DFT results

crystal, functional, remark, result
gaseous Ru(PF3)4, ωB97M-V//PBE0-D3(BJ), -, ground-spin-state multiplicity 1
gas-phase oxidative addition of N₂H₄ to Co(CO)₃ to form Co(NH₂)₂(CO)₃, transition-state theory with Eckart tunneling on ωB97M-V//ωB97X-D3(BJ), this method missed its lab check on rates; may be far slower at low pressure, decadic logarithm of the fraction of reactive collisions in the infinite-pressure limit at 100 °C -17.5; decadic logarithm of the fraction of reactive collisions in the infinite-pressure limit at 200 °C -15.5; decadic logarithm of the fraction of reactive collisions in the infinite-pressure limit at 300 °C -13.9; decadic logarithm of the fraction of reactive collisions in the infinite-pressure limit at 400 °C -12.7